Computed values

At the DFT-PBEsol level, Al4P2AsSb (#25) (remark: doubtful) shows a mean electronic relative permittivity of 9.656 and a long-wavelength refractive index (mean over directions) of 3.107.